Cadmium on the copper site ($\mathrm{Cd_{Cu}}$) (next to 3 Al, 3 Co, 1 Cu and 4 Hf) in Hf$_2$CoCu$_3$Al$_2$ (P3m1, No. 156) (1 in 12) was studied in DFT-PBEsol, where its substitution energy equals 1.13 eV.
Pt substituting for Au (6-fold site) in Au7ZnIn2Sb2 (Fmmm) (1 in 14) was studied in PET-OMat-S (machine-learned potential), where its substitution energy equals -0.69 eV.
Zn substituting for Si in Fe3Al2Si (P-3m1) (1 in 9) was studied in DFT-PBEsol (remark: doubtful), where its substitution energy equals 2.02 eV.
Gold on the silver site ($\mathrm{Au_{Ag}}$) in Zr$_2$AgSe$_4$ (I4$_1$/amd, No. 141) (1 in 4) was studied in DFT-r2SCAN, where its substitution energy equals 0.55 eV.
Within DFT-r2SCAN, Pb substituting for In (site 1 of 2) in InGaPAs (P2) (1 in 6) (remark: doubtful) is found to have a substitution energy of 1.58 eV.
Germanium on the antimony site ($\mathrm{Ge_{Sb}}$) (site 2 of 4) in In$_4$AlAsSb$_4$ (Imm2, No. 44) (1 in 12) was studied in PET-OMAD-S+D3(BJ) (machine-learned potential), where its substitution energy equals 0.60 eV.
Within r²SCAN+D3(BJ), nickel on the gallium site ($\mathrm{Ni_{Ga}}$) in beta-GaSe (P6$_3$/mmc, No. 194) (1 in 16) (remark: doubtful: the run may have ended in a false, metastable or unconverged electronic or spin state) is found to have a substitution energy of 1.88 eV.
In substituting for Ga in Mn2ZnGa (P4/mmm) (1 in 8) was studied in BEEF-vdW (remark: doubtful: it includes the strain energy of another functional's geometry), where its substitution energy equals 1.11 eV.
Sb substituting for Se (next to 4 Ca and 1 Sn) in Ca2SnSe4 (Pbam) (1 in 16) was studied in DFT-PBEsol, where its substitution energy equals 2.60 eV.
Phosphorus on the tellurium site ($\mathrm{P_{Te}}$) in InGaSTe (P$\bar{6}$m2, No. 187) (1 in 8) was studied in PET-OMat-S+D3(BJ) (machine-learned potential), where its substitution energy equals 0.81 eV.
Within rev-vdW-DF2, Be substituting for N in CN (Pnnm) (1 in 16) (remark: doubtful: it includes the strain energy of another functional's geometry) is found to have a substitution energy of 2.36 eV.
Bismuth on the selenium site ($\mathrm{Bi_{Se}}$) in KLi$_2$SbSe$_4$ (I$\bar{4}$2m, No. 121) (1 in 16) was studied in rSCAN (remark: doubtful: it includes the strain energy of another functional's geometry), where its substitution energy equals 1.92 eV.
Within DFT-HSE06, strontium on the yttrium site ($\mathrm{Sr_{Y}}$) in CaY$_2$Al$_9$ (R$\bar{3}$m, No. 166) (1 in 8) is found to have a substitution energy of 1.23 eV.
Antimony on the germanium site ($\mathrm{Sb_{Ge}}$) (site 5 of 8) in ordered Sn$_{0.1875}$Si$_{0.3125}$Ge$_{0.5}$ (R3m, No. 160) (1 in 24) was studied in DFT-PBEsol (remark: doubtful: it relaxed to a cell whose proportions differ from the given one's by over 8%), where its substitution energy equals 0.70 eV.
Within DFT-r2SCAN, Al substituting for Ge (site 2 of 2) in La8PtGe5 (I-4) (1 in 10) is found to have a substitution energy of 1.93 eV.
Within r²SCAN+D3(BJ), tellurium on the selenium site ($\mathrm{Te_{Se}}$) (site 1 of 2) in 4Hb-TaSe$_2$ (1 in 24) is found to have a substitution energy of 0.87 eV.